Compound  Symmetry  System  Method  Remark  Result
β-Si3N4(0001) with 6.0 NH2 and 6.0 NH per nm²  -  reaction N-SiH2I* + NH2 → N-SiH2(NH2)* + I (ligand's substitution by a radical; following N-H* + SiH2I2 → N-SiH2I* + HI; the grafted Si is bonded to one NH of the surface), 1.50 nm² cell  HSE06-D3(BJ)//r2SCAN+rVV10 with a CCSD(T) cluster correction  not checked against measurements; its electronic state is in doubt; the products apart lie too high, without the free I atom's spin-orbit coupling  desorption energy of the gaseous product 0.27 eV
cubic Y2O3  Ia-3  F on O's site next to Hf on Y's site, charge -2, spin 1, on the Y site with 6 O at a mean 2.28 Å, about C1 symmetry, nucleus: O with 4 Y at 2.21 to 2.32 Å, 2.23 Å from the atom with the most spin  DD-PBE0 on HSE06 geometries  -  isotropic ¹⁷O hyperfine coupling a -8.36 MHz; axial ¹⁷O hyperfine coupling b (A∥ = a + 2b) -1.91 MHz; quadrupole coupling eQVzz/h of ¹⁷O 0.96 MHz; net spin on the atom (in its Voronoi cell) 0.069 electrons
vitreous GeSe2  -  reaction Se-Se + HBr → Se-Br + H-Se of one molecule with one Se-Se bond, at one 2.34 Å bond picked for a low transition state and for a low product, with the attacked Se bonded to 1 Se and 1 Ge, and the leaving Se to 1 Se and 1 Ge at an angle of 101° to the bond  rev-vdW-DF2 on r2SCAN+rVV10 geometries  barely checked against measurements; a learned potential made the glass; other bonds change too; probably about 0.2 eV too low, to judge by coupled cluster on molecules; the highest of 2 saddles  activation barrier (from the molecule's lowest state beside the bond) 1.05 eV
fluorinated (-111)-oriented slab of monoclinic HfO2 with 18.3 × 10¹⁴ fluorine atoms per cm²  -  reaction Hf(NH3)* + 4 F* → Hf vacancy + HfF4(NH3)(g) at a top Hf atom (originally bonded to 6 F; already out on the surface, 6.3 Å from its lattice site), in a rebuilt form of the surface, 1.31 nm² cell  RPBE//r2SCAN+rVV10  not checked against measurements; the surface has many rebuilt forms, and lower ones may exist; the surface is metastable, as it has a lower form  desorption energy of the etch product 0.21 eV
baddeleyite (ZrO2)  -  C_O–Y_Zr complex, charge +2, spin 1/2, on the O site with 3 Zr at a mean 2.09 Å, about C1 symmetry, nucleus: Y with 6 O at 2.15 to 2.30 Å and 1 C at 2.67 Å, part of the defect, 2.67 Å from the atom with the most spin  HSE06  the isotropic part lacks core polarization  principal ⁸⁹Y hyperfine value (smallest in size) 1.39 MHz; principal ⁸⁹Y hyperfine value (middle in size) 1.89 MHz; principal ⁸⁹Y hyperfine value (largest in size) 2.29 MHz
cubic La2O3  Ia-3  point defect Ta_i  r2SCAN with HSE06 band edges  a lower state may be missing; spin-orbit coupling matters here, and is left out; less sure for a partly filled d or f shell; r2SCAN misplaces the host's 4f levels; an unsure finite-size correction; a charge may not be stable; the host's gap may be too narrow  transition level above valence band (+5/+4) 3.11 eV; transition level below conduction band (+5/+4) 1.82 eV; transition level above valence band (+4/+3) 3.23 eV; transition level below conduction band (+4/+3) 1.69 eV
Si (001) (2×1 phase, H-capped elsewhere)  -  band of the bend of CH bonded to C and Si (the lower in wavenumber of 2 such; one mode per cell) at the reacting site after the step C2H2(g) → C2H2* (at the two atoms of one dimer (bare Si and bare Si)), 2.4 nm² cell  PBEsol  the product may have lower forms  harmonic wavenumber 676 cm-1
reaction SiH3N(CH3)2* → N(CH3)2* + SiH3* on Si-terminated PtSi(011) (axes b < a < c) precovered with 3.8 N(CH3)2 per nm²  -  1.58 nm² cell  harmonic transition-state theory on rev-vdW-DF2  this method missed its lab check on clean surfaces' barriers; may be too fast, as any rise to the separated fragments isn't counted  log10 of the forward rate constant in s⁻¹ (200 °C) 8.0; log10 of the forward rate constant in s⁻¹ (300 °C) 8.9; log10 of the forward rate constant in s⁻¹ (400 °C) 9.5
adsorbate-free monoclinic WO3(001) surface  -  ordered monolayer of the phosphonic acid C11H26NO3P (R-PO(OH)2 → RPO3H* + H*, R = 11-aminoundecyl, H* on a surface anion), 3.69 molecules per nm², 2 per cell  BEEF-vdW on rev-vdW-DF2 geometries  not checked against measurements; protons moved, so the layer isn't quite the equation's product  reaction energy per molecule (from the uncoated surface and the gas, negative if favourable) -2.04 eV
amorphous In-Ga oxide (In:Ga = 1:5)  -  Ga atom (bonded to 4 O at 1.80 to 1.93 Å), defect-free, quenched sample 8  LAK on r2SCAN geometries  such values missed their lab check; a learned potential made the glass  quadrupole coupling C_Q of ⁷¹Ga -26.7 MHz
alpha-quartz SiO2  P3221  Ga on Si's site next to N on O's site, in its lowest form at each charge  HSE06  the supercell may bias an open shell's anisotropy; depends on the cell's size; its two charges lie on unlike sites or axes; not checked against measurements  transition level above the valence band top at a hydrostatic volume change of -1.5% (+1/0) 1.814 eV; transition level above the valence band top at a hydrostatic volume change of +1.5% (+1/0) 1.686 eV; transition level above the valence band top at -2% biaxial strain in the (001) plane (+1/0) 1.790 eV; transition level above the valence band top at +2% biaxial strain in the (001) plane (+1/0) 1.679 eV; transition level above the valence band top at -1% strain under uniaxial stress along [100] in the most favourable orientation (+1/0) 1.823 eV; transition level above the valence band top at +1% strain under uniaxial stress along [100] in the most favourable orientation (+1/0) 1.781 eV
HCl-dosed-and-adsorbed Ge(100)(2×1)-H (one H atop each dimer atom, 2.3 HCl taken up per nm²)  -  1.28 nm² cell  HSE06//r2SCAN+rVV10  a rebuilt layer, which a real surface needn't reach; r2SCAN+rVV10 missed its lab check on level shifts  highest occupied level of the slab's upper half (relative to vacuum) -5.73 eV; lowest unoccupied level of the slab's upper half (relative to vacuum) -3.80 eV
the aqueous cleavage of the Si-N bond of Si(OSiH3)3-NHSiH3 (a cluster model of silicon oxynitride) by H2F3⁻  -  3 further explicit waters, etchant at 1 mol/L, associative path  B3LYP-D4/C-PCM  this method missed its lab check; ωB97M-V's Si-N barriers are far below those from measured etch rates  Gibbs energy rise at 25 °C (between the two points that set ωB97M-V's barrier) 66.9 kJ/mol
gallium arsenide GaAs  -  Si_Ga–V_Ga complex, in its lowest form at each charge  HSE06  the spin is unsure; it may have changed its form  transition level above the valence band top at -2% biaxial strain in the (001) plane in the most favourable orientation (0/-1) 0.212 eV
GaSb (F-43m) at a substitutional Ca doping level of 5.5×10²⁰ cm⁻³ (Ga-site dopant fraction x = 3.12%)  -  periodic array of neutral dopants, at the undoped r2SCAN+rVV10 lattice, site symmetry 3m, no spin-orbit coupling  TASK on r2SCAN geometries  not checked against measurements; another form is close in energy, and other methods may prefer it  energy of the conduction valley at L relative to the band edge (undoped host) 0.225 eV; change on doping in the energy of the conduction valley at L relative to the band edge -0.065 eV; energy of the conduction valley at 0.81 of the way from Γ to X relative to the band edge (undoped host) 0.684 eV; change on doping in the energy of the conduction valley at 0.81 of the way from Γ to X relative to the band edge -0.159 eV
one Se atom on free-standing monolayer 1H-WSe2 with two Se vacancies, one in each face and as close as they can be  -  at the transition state for passing through  HSE06-D3(BJ) on r2SCAN+rVV10 geometries  bonds of the sheet break open; changing places with one of the sheet's atoms may be far easier  net spin moment 2 μB; size of the largest atomic moment that opposes the main one (in its PAW sphere) 0.09 μB; size of the largest atomic moment (in its PAW sphere) 0.59 μB; theoretical gap between the filled and empty levels at Γ (in a periodic sheet of 79 atoms) 1.36 eV
fluorine adatom on a free-standing trigonal-prismatic (2H) WTe2 monolayer  -  -  r2SCAN+rVV10+SOC  a carrier spreads over the cell; one charge is never the lowest in HSE06 (negative U); such values missed their lab check  transition level above valence band (+1/0) -0.09 eV; transition level below conduction band (+1/0) 0.94 eV; transition level relative to the vacuum level (+1/0) -4.68 eV; transition level above valence band (0/-1) 0.21 eV; transition level below conduction band (0/-1) 0.65 eV; transition level relative to the vacuum level (0/-1) -4.38 eV
Nb  Im-3m  P solute substituting for Nb at the screw dislocation with Burgers vector 1/2⟨111⟩, Burgers vector 1/2⟨111⟩, line along ⟨111⟩, one defect per 8.5 Å of line  PBEsol  -  distance from P to its nearest atom (at the core) 2.62 Å; Löwdin charge of P (at the core) -0.20 e; distance of its best site from the core's centre 1.7 Å; excess Voronoi volume of its best site in the clean core 2.8 %
bare GaSb(110)  -  etch step *SbH2 + *SbH → *Sb + SbH3(g) (SbH3 forming from SbH2 and a neighbouring SbH; once the site has reacted with 3 HCl), 1.58 nm² cell  RPBE//r2SCAN+rVV10  not checked against measurements; a better way to the gas may need less; includes a rearrangement after desorption; other bonds change too  desorption energy of the gaseous product -0.20 eV
gallium aluminum arsenide Ga7AlAs8  F-43m  point defect Sn_Al, an ordered alloy  r2SCAN with HSE06 band edges  this method missed its lab check  highest stable charge 1 e; lowest stable charge 0.00 e
gaseous AlCl3(NCMe)  -  name: (acetonitrile)trichloroaluminium  binary-encounter-Bethe (BEB) theory on G0W0 levels//ωB97X-D3(BJ)  not checked against measurements  electron-impact ionization rate coefficient (Maxwellian electrons, kT = 2 eV) 4.1e-16 m³/s; electron-impact ionization rate coefficient (Maxwellian electrons, kT = 3 eV) 3.8e-15 m³/s; electron-impact ionization rate coefficient (Maxwellian electrons, kT = 5 eV) 2.6e-14 m³/s; electron-impact ionization rate coefficient (Maxwellian electrons, kT = 10 eV) 1.4e-13 m³/s
Cl occupying the oxygen site in amorphous 1:3:6 In-Ga-Zn oxide  -  at an O site originally bonded to Ga at 1.84 Å, Zn at 1.99 Å, Zn at 2.01 Å, Zn at 2.07 Å  DD-PBE0  a learned potential made the glass; not checked against measurements; one site in one model  Fermi level, counted upwards from the conduction band minimum, at which the ion takes two electrons and parts into a neutral O vacancy and a distant ion (charge +1) -0.14 eV
gas-phase protolysis WH2Cp2 + PH3 → WH2(PH2)Cp + CpH  -  -  ωB97X-D3(BJ)  -  W-P distance (new bond in the first product) 2.32 Å; W-P Mayer bond order (new bond in the first product) 1.20; Hirshfeld charge on the W in the first product 0.14 e; H-C distance (new bond in the second product) 1.11 Å; H-C Mayer bond order (new bond in the second product) 0.92
5L MoSe2 stack with AbA BcB CaC BcB CaC stacking  -  sites lettered from the bottom, anions in capitals  LDA  not checked against measurements  lattice constant (fixed at the lone layer's) 3.244 Å; electrostatic potential step (vacuum above minus below) -139.1 mV; out-of-plane 2D polarization (positive upward) -1.232 pC/m
GaP (F-43m) with a substitutional beryllium concentration of 1.5×10²¹ cm⁻³ (6.25% of the gallium sublattice)  -  periodic array of neutral dopants, at the undoped r2SCAN lattice, no spin-orbit coupling  LAK on r2SCAN geometries  the same calculation in HSE06 missed its lab check  optical effective mass (undoped host with as many holes in rigid bands) 0.510 m_e; unscreened plasma energy (undoped host with as many holes in rigid bands) 2.04 eV
a-InGaO (In:Ga = 1:2)  -  In atom (neighbours O at 2.03, 2.11, 2.13, 2.18 and 2.19 Å; nearest metal Ga at 3.18 Å; 2.44 Å from the defect) at an O vacancy (charge +2; the missing O was bonded to 2 In and 2 Ga; nearest metals Ga at 2.3 Å, In at 2.4 Å, Ga at 2.4 Å, In at 2.4 Å and Ga at 3.3 Å)  LAK ΔSCF on r2SCAN geometries  not checked against measurements; a learned potential made the glass; without the cell's charged background, about 0.2 eV higher per unit of positive charge  core-level In 3d binding-energy shift (relative to its element's mean in the defect-free film) 0.09 eV
RuO4 on the bare MgO(100) surface  -  coverage 0.71 per nm², intact  RPBE-D3//r2SCAN+rVV10  not checked against measurements; the gap nearly closes, so it's sensitive to the cell and method  adsorption energy (negative if bound) -0.94 eV
vitreous Al2SiO5  -  reaction Al-O + H2 → Al-H + H-O of one molecule with one Al-O bond, at one 1.74 Å bond picked as typical, with the attacked Al bonded to 4 O, and the leaving O to 3 Al at angles of 100° and 129° to the bond, in the product  r2SCAN+rVV10  a learned potential made the glass; other bonds change too; the attacked bond doesn't fully break  Bader charge of the attacked Al 2.46 e; Bader charge of the leaving O -1.53 e; Bader charge of the molecule's attacking H -0.74 e; Bader charge of the transferred H 0.64 e
InGaZnO4  P2/m  Si on Ga's site next to a vacancy of Ga, with its cations ordered, net spin 1 μB at charge -1 and 0 μB at charge -2, in a metastable form at charge -1  HISS  one charge is never the lowest (negative U); from an extrapolated curve; such barriers missed their lab check, and real ones can be far lower  classical capture barrier from the configuration-coordinate curves (hole capture at charge -2) 0.21 eV
hydrogen at a Σ = 27 (115)[1-10] symmetrical tilt boundary in an fcc copper bicrystal  -  one solute atom per 1.00 nm²  r2SCAN  only its sign was checked against measurements  Rice-Wang change in the work of separation per solute atom (negative if embrittling) (solute at its most stable site on either fracture surface) -0.65 eV; change in the work of separation per area (solute at its most stable site on either fracture surface) -0.10 J/m²
ferroelectric Pca2_1 HfO2(001) film sandwiched between W(110) electrodes under short-circuit conditions  -  8 cation planes thick, bcc W strained to fit the film, abrupt single-domain model, polarization counted from cubic fluorite, with 1/2 O added for each outermost cation at its top interface, polarized away from the top interface  RPBE on r2SCAN+rVV10 geometries  the same calculation in HSE06 missed its lab check  electron barrier (interface that the polarization points away from) 1.85 eV; electron barrier (interface that the polarization points toward) 2.17 eV; hole barrier (interface that the polarization points away from) 2.72 eV; hole barrier (interface that the polarization points toward) 2.41 eV
In2Se3 monolayer (α-In2Se3 type)  -  at -1% biaxial strain, in a form with sixfold metals and the middle anion off-centre, on the polar form's lattice  r2SCAN  not checked against measurements  energy relative to the polar form 30.24 meV per 5-atom cell